Calculated properties

HSE predicts that a C_B-C_N pair in cubic BN (charge +1, spin 1/2, about Cs symmetry, nucleus: B with 3 N at 1.55 to 1.59 Å and 1 C at 1.60 Å, 1.6 Å from the atom with the most spin, mean of 2 alike) (remark: in a test radical the isotropic part was over 25% off the all-electron value) has an isotropic component of the boron-11 hyperfine interaction of -7.65 MHz and a ¹¹B anisotropic hyperfine constant b (A∥ = a + 2b) of 2.92 MHz.